Simulation summary

MoO₂Cl₂ (molybdenum dioxydichloride), 2D slab / HSE12s / theoretical largest Eg near the Fermi energy: 3.447 eV / theoretical energy gap between occupied and unoccupied states: 3.447 eV